Simulation summary

When YHfPt6 (P4/mmm) is calculated with DFT-PBEsol, the electronic density of states near the Fermi level (within about 0.4 eV) is 0.487 states/eV per atom. We ran DFT-PBEsol on the (100) surface of SrCaGe (P4/nmm, tetragonal) (d$_{slab}$ = 22.0 Å) and found that its electron affinity (EA) is 2.64 eV.